Calculated properties

With rVV10, we obtain for CuSiO3 (Pmma) (+1% biaxial strain in the (001) plane, other dimensions held) (remark: not the ground state) a lowest zone-center optical phonon frequency (negative if imaginary) of 42.14 cm⁻¹.
Calculations on tetragonal potassium thiogallate (No. 140) with GGA-PBEsol yield a static relative permittivity of 8.4.
With AM05, we obtain for rhombohedral PtMnF6 (No. 148) (under uniaxial strain of +1% in the [11-20] direction) a net spin moment of 0.00 Bohr magnetons per atom.
With r²SCAN, we obtain for trigonal ordered Ba0.5Sr0.5Al1.5Ga0.5O4 (No. 143) a CBM effective mass of 0.41 m0.